Simulation summary

Q: What does HSE06 give for ordered KTa₀.₅Nb₀.₅O₃ (space group Cm, no. 8) (-1% uniaxial strain along [001])?
A: The calculated smallest direct gap is 3.781 eV.